We ran DFT (r2SCAN) on a (0 1 1)-oriented surface of Fe-Pt compound Fe₁₃Pt₃ in Amm2 and found that its E_surf is 2.3 J/m².

We ran DFT (r2SCAN) on the zirconium aluminum sulfide Zr₄Al₂S in C2/m and found that its formation energy is -0.8 eV per atom.

We ran DFT (r2SCAN) on the Li-Cu-Ga compound Li₂CuGa in F-43m and found that its calculated E_gap is 0.0 eV.

When the Fe-Co-Al compound Fe₆CoAl in P4/mmm is calculated with DFT (r2SCAN), the mass density is 7.37 g cm⁻³, the energy relative to the most stable decomposition products is 23 meV per atom, the cohesive energy per atom is 4.68 eV per atom and the electronic density of states at the Fermi level N(EF) is 0.39 per eV per atom.

We ran OFR2 on the Cr-Co compound CrCo₃ in P-6m2 and found that its formation energy is 0.1 eV per atom.

We ran DFT (r2SCAN) on the (111) surface of Nb5Si3 in I4/mcm and found that its E_surf is 2.7 J/m².

When Mg₅SeS₄ in R-3m (temperature: 300) is calculated with hybrid DFT (HSE06), the lattice thermal conductivity (LTC) along the highest-LTC direction, HSE06-BTE, 300 K is 6.24 W/m·K, the average lattice thermal conductivity without isotope scattering at 300 K from the Boltzmann transport equation using HSE06 is 5.83 W/m·K, the 4ph share of the total scattering rate of heat-carrying phonons at 300 K (HSE06 phonon BTE) is 13.9 %, the phonon MFP at 50% of cumulative κL at 300 K from the HSE06 Boltzmann transport equation is 10.7 nm, the a-axis lattice thermal conductivity at 300 K (BTE, HSE06) is 6.24 W/m·K and the lattice thermal conductivity κb at 300 K from HSE06 BTE calculations is 6.24 W/m·K.

We ran r2SCAN+rVV10 on Tl₂GeS₃ in P-1 and found that its mass density is 6.06 g cm⁻³, its energy relative to the most stable decomposition products is -7 meV per atom and its cohesive energy per atom is 3.50 eV per atom. In experiments on it, the density is 5.66 g/cm³ (triclinic, directly measured density).